First-principles data

Q: What does DFT (PBEsol) give for Ni5Co2Mn2 [C2/m, #12]?
A: The density of states within about 0.2 eV of the Fermi energy is 1.470 states/eV per atom, the DOS spin polarization near EF is -12.53 % and the maximum atom-resolved spin moment is 2.748 μB.

Task: estimate the r2SCAN meta-GGA result for SnCu2Te3 [Imm2, #44] (P = 1 GPa).
Answer: longest Cu–neighbour distance in the first coordination sphere 2.569 Å and volumetric change -1.847 %

Q: What does r2SCAN meta-GGA give for VSi3C4 [R3m, #160]?
A: The cell volume per atom is 10.7 A^3/atom.

Task: estimate the mBEEF result for PtNiBa2O6 [P3m1, #156] (remark: doubtful).
Answer: hole eff. mass (directional harmonic avg.) 3.102 m0

Q: What does HSE06 hybrid DFT give for NbCr3Cu2S8 [R-3m, #166]?
A: The maximum atom-resolved spin moment is 2.961 μB.

Task: estimate the r2SCAN meta-GGA result for brookite TiO2 [Pbca, #61] (biaxial ε∥ = -0.75%, (001) plane).
Answer: electron effective mass m* 1.29 m0
Experiment gives unstrained TiO2 (anatase, I41/amd) an electron mass of 1 m_e (single crystal).

Task: estimate the PET-OMat-S (machine-learned potential) result for ZnRhSi2 [Pmmn].
Answer: shear modulus (VRH average) 23.40 GPa, Hill Young's modulus EH 66.10 GPa, VRH Poisson's ratio 0.412, speed of sound (longitudinal, polycrystalline) 4.991 km s⁻¹, polycrystalline transverse sound velocity 1.927 km s⁻¹ and elastic-constant Debye temperature TD 265.1 K

Task: estimate the r2SCAN meta-GGA result for CuAuBa2As2 [P-6m2, #187] (P = 6 GPa).
Answer: cell volume per atom 24.2 A^3/atom

Q: What does MS1 give for TiRhCoSn [R3m]?
A: The net magnetic moment μ is 0.00 μB per atom.

Task: estimate the BEEF-vdW result for AlNi2 [I4/mcm, #140].
Answer: cell volume per atom 12.5 A^3/atom

Task: estimate the DFT-LDA result for Hf8Mo [I4/mmm].
Answer: density of states within about 0.2 eV of the Fermi energy 1.495 states/eV per atom

Task: estimate the DFT (PBEsol) result for Cu2Pd3W [P4/mmm, #123] (biaxial ε∥ = +2%, (001) plane).
Answer: density of states within about 0.2 eV of the Fermi energy 0.545 states/eV per atom, strain energy 5.236 meV per atom and ⟨σ∥⟩ (tension positive) 2.893 GPa

Q: What does vdW-DF-cx give for PdRhAs [P4/nmm, #129]?
A: The density of states within about 0.2 eV of the Fermi energy is 0.147 states/eV per atom.

Q: What does r2SCAN meta-GGA give for Pd5V [Cmmm, #65] (biaxial ε∥ = -1.6%, (100) plane)?
A: The lattice parameter along the a axis is 3.965 Å, the lattice parameter b is 11.47 Å, the lattice constant c is 3.837 Å, the ρ is 11.10 g/cc, the average nearest-neighbour interatomic distance is 2.676 Å and the shortest V–X distance (X in the first shell) is 2.679 Å.

Task: estimate the r2SCAN meta-GGA result for Ag3Cu3La2Sr [P-62m, #189] (+1.6% strain along the [11-20] axis, no transverse cell relaxation).
Answer: average nearest-neighbour interatomic distance 2.824 Å, shortest La–X distance (X in the first shell) 3.252 Å and longest La–neighbour distance in the first coordination sphere 3.311 Å

Q: What does r2SCAN meta-GGA give for Ag2Cu3Ni4 [Imm2, #44]?
A: The density of states within about 0.2 eV of the Fermi energy is 0.903 states/eV per atom, the DOS spin polarization near EF is -61.17 % and the maximum atom-resolved spin moment is 0.436 μB.

Q: What does DFT (PBEsol) give for Mo2VSi2C5 [P3m1, #156]?
A: The cell volume per atom is 11.4 A^3/atom.

Task: estimate the SG4 result for CdCu2SiSe2Te2 [Fmm2, #42].
Answer: theoretical direct band gap 0.227 eV

Task: estimate the HSE06 hybrid DFT result for La6GdSe8 [Fm-3m] (-3.6% biaxial strain in the (001) plane).
Answer: cell volume per atom 27.7 A^3/atom

Q: What does r2SCAN-L give for CoPtMnGe [F-43m, #216]?
A: The net magnetic moment μ is 1.50 μB per atom.

Task: estimate the r2SCAN-L result for SrGe3Te4 [Pm].
Answer: median photon energy of the optical transitions 2.481 eV

Task: estimate the rigid-ion Morse (force field) result for CaSr3O4 [Pm-3m, #221].
Answer: speed of sound (longitudinal, polycrystalline) 5.530 km s⁻¹, polycrystalline transverse sound velocity 3.112 km s⁻¹ and elastic-constant Debye temperature TD 407.5 K

Q: What does WC give for Mg4ZrAg5 [P4/mmm]?
A: The enthalpy of formation is -0.22 eV per atom.

Task: estimate the PET-OMat-S (machine-learned potential) result for CuAg2FeO4 [P2/m, #10] (shear strain of +2.25% between the [010] and [001] directions) (remark: doubtful: it relaxed to a cell whose proportions differ from the given one's by over 8%).
Answer: strain energy 0.306 meV per atom and shear component of the stress tensor 0.358 GPa

Task: estimate the r2SCAN meta-GGA result for HgSnS2 [P-3m1, #164].
Answer: C13 5.42 GPa, C33 18.79 GPa, C44 4.41 GPa and VRH Poisson's ratio 0.251

Task: estimate the DFT (PBEsol) result for Mn6NiAs2 [P-62m] (remark: doubtful).
Answer: cell volume per atom 12.8 A^3/atom

Q: What does DFT (PBEsol) give for SrMgS2O8 [R-3]?
A: The electron effective mass m* is 0.49 m0.

Task: estimate the r2SCAN meta-GGA result for AgCuFe2O4 [P-6m2].
Answer: enthalpy of formation -1.18 eV per atom

Q: What does DFT (PBEsol) give for CdMg2As2O8 [P-1, #2]?
A: The theoretical band gap is 2.60 eV.

Task: estimate the PBEsol+DMFT result for Ni3Co3Ga2 [Pmmm] (+1.2% biaxial strain in the (001) plane).
Answer: maximum PM-phase persistent d-shell moment 0.931 μB, maximum short-time (τ = 0) d-shell moment 1.605 μB and quasiparticle mass enhancement 2.356

Task: estimate the r2SCAN meta-GGA result for CrLiTe2 [R-3m, #166].
Answer: net magnetic moment μ 0.75 μB per atom

Task: estimate the OFR2 result for TaZr3C2 [Pm, #6].
Answer: cell volume per atom 16.0 A^3/atom